Computed values

According to DFT (PBE), Zn2SSe (space group Cm) (remark: doubtful: it includes the strain energy of another functional's geometry) has an enthalpy of formation of -0.75 eV/atom.